DFT results

crystal, symmetry, system, functional, remark, result
HfC, Fm-3m, "dissolved In, rich limits set by the pure elements or spontaneous vacancies, ignoring other compounds", optB86b-vdW on r2SCAN geometries, the same calculation in r2SCAN missed its lab check; this route is in doubt, "equilibrium activation energy for diffusion by the Hf vacancy mechanism, relative to its most stable site (Hf-rich limit) 12.20 eV; activation energy for Hf-vacancy-mediated diffusion at equilibrium under C-rich conditions, referenced to the most stable site 10.22 eV"
hexagonal HfB₂, P6/mmm, "Zr dissolved, chemical-potential range limited by precipitation of the pure elements or by vacancies forming spontaneously, without other compounds as competing phases", PBEsol on r2SCAN geometries, the same calculation in r2SCAN missed its lab check; may not be converged with the cell's size; this route is in doubt, "equilibrium activation energy for diffusion by the Hf vacancy mechanism, relative to its most stable site (Hf-rich limit) 11.84 eV; activation energy for Hf-vacancy-mediated diffusion at equilibrium under B-rich conditions, referenced to the most stable site 8.60 eV"